Q: What does PBEsol give for the band of the antisymmetric deformation of CH3 bonded to O (6 modes per cell) at the reacting site before the step O-Hf(OMe)3* + H2O → O-Hf(OH)(OMe)2* + MeOH (earlier: Hf(OMe)4 monomer binds at O-H and loses OMe as MeOH) on α-cristobalite SiO2(101) surface with 4.9 single silanol groups per nm² (1.6 nm² surface cell) (remark: not checked against measurements)?
A: The infrared intensity (per cell, field normal to the surface) is 6.3 km/mol.

Q: What does PBEsol give for the band of the rock of SiH2 bonded to Cl and Ge (one mode per cell) at the reacting site after the step SiH3Cl(g) → SiH2Cl* + H* (at the two atoms of one dimer (bare Si and bare Ge)) on clean Si(001)-(2×1) surface (2.4 nm² surface cell) (remark: not checked against measurements; the product may have lower forms)?
A: The infrared intensity (per cell, field normal to the surface) is 1.1 km/mol.